DFT results

Crystal & Symmetry & System & Method & Work function [eV] & experiment \\
\hline
trigonal Ti$_9$C$_2$N$_4$(11$\bar{2}$3) surface & P$\bar{3}$c1, #165 & - & DFT (r2SCAN) & 4.0 & - \\
hexagonal Y$_2$Ge(10$\bar{1}$0) surface & P$\bar{6}$2m, #189 & - & DFT (r2SCAN) & 3.0 & - \\
GdHf2N3 & P-3m1 & (10-13) surface & DFT (r2SCAN) & 2.6 & - \\
trigonal Ir$_2$GaGe$_2$(01$\bar{1}$2) surface & P$\bar{3}$m1, #164 & - & DFT (r2SCAN) & 4.8 & - \\
alpha-Hf(20$\bar{2}$3) surface & - & - & DFT (r2SCAN) & 3.8 & Hf (P63/mmc): work function 3.53 eV (thermionic) \\
orthorhombic Ti$_2$TaTl(130) surface & Cmcm, #63 & - & DFT (r2SCAN) & 4.0 & - \\
orthorhombic Cr$_2$AlB$_2$(111) surface & Cmmm, #65 & - & DFT (r2SCAN) & 4.7 & - \\
Sc5HfC4 & C2/m & (100) surface & r2SCAN+rVV10 & 3.5 & - \\
Ni5SiB & P4/nbm & (111) surface, no spin & DFT (r2SCAN) & 4.5 & - \\
Sc3AlC4 & Immm & (001) surface & DFT (r2SCAN) & 2.3 & - \\
La5Ge3N & Pnma & (100) surface & r2SCAN+rVV10 & 2.8 & - \\
Ni2V4O9 & P-1 & (1-12) surface & DFT (r2SCAN) & 4.4 & - \\